Computed values

Compound & Space group & Case & Functional & Remark & Result & expt. \\
\hline
ordered Zr0.5Ti0.5C (010) & Pmmn, orthorhombic & film thickness 6.8 Å & PBEsol & - & N(E) within ~0.2 eV of EF 0.187 states/eV per atom & - \\
BiFe2AlO6 & R3, rhombohedral & neutral lithium in an interstitial position, 40-site supercell, all Δμ = 0 relative to the elemental phases & PBE & - & formation energy -1.65 eV & - \\
rock-salt barium monoxide (001) & - & film thickness 8.2 Å & WC & doubtful: the pseudopotential, basis or grid may have caused an error & calculated minimum direct band gap 2.355 eV & bulk BaO (NaCl type, Fm-3m): smallest direct gap 3.98 eV (single crystal, 2 K, direct gap at X point) \\
orthorhombic-I hafnium dioxide (001) & - & film thickness 10.1 Å & HSE06@PBE & - & calculated minimum direct band gap 5.175 eV & bulk HfO2 (phase not stated): smallest direct gap 5.9 eV \\
PtCu2Al2 & C2/m, monoclinic & - & PET-OMat-S (machine-learned potential) & without LO-TO splitting & highest optical phonon frequency at Γ 309 cm^-1 & - \\
vacancy-ordered double perovskite Cs2SnCl6 & Fm-3m & neutral Sn vacancy, 36-atom cell & HSE06@PBE & doubtful & calculated largest spacing between adjacent energy levels near the Fermi level 2.073 eV & undoped Cs2SnCl6 (vacancy-ordered double perovskite, Fm-3m): band gap 3.9 eV \\
Ba2HfRuO6 & P4/mmm & F substituting for O (next to 2 Ru), 16.7% F & HSE06 & not the ground state; doubtful & net spin magnetic moment per cell 0.999 μ_B; largest local magnetic moment (spin contribution) 0.775 μ_B & - \\
InGaS2 & Pmn21 & (100) surface, 3.8 Å film & r2SCAN & - & surface energy γ 0.35 J m-2 & - \\
MnFeGe4 (100) & I422, tetragonal & film thickness 8.9 Å & PBE & - & surface energy γ 1.37 J m-2 & - \\
MgNiO2 (11-20) & R-3m, rhombohedral & film thickness 7.4 Å & PBEsol & - & surface energy γ 1.96 J m-2 & - \\
SrPbHfTiO6 & Pmmm, orthorhombic & - & SevenNet-0+D3(BJ) (machine-learned potential) & - & V/N 13.1 Å³/atom & - \\
Sc2TaNbO8 & C222 & - & MACE-MPA-0 (machine-learned potential) & - & bulk modulus K 158 GPa & - \\
EuAg3Au2 & Cmmm, orthorhombic & - & PBEsol & - & V/N 20.2 Å³/atom & - \\
In3Ga2P5 & I-4m2 & - & r2SCAN+rVV10 & - & V/N 23.2 Å³/atom & - \\
rock-salt magnesium selenide (001) & - & film thickness 13.6 Å & rSCAN & - & surface energy γ 0.39 J m-2 & - \\
FeCo2Ni & P4/mmm, tetragonal & - & PBEsol & - & cell parameter a 3.475 Å; lattice parameter c 3.504 Å & - \\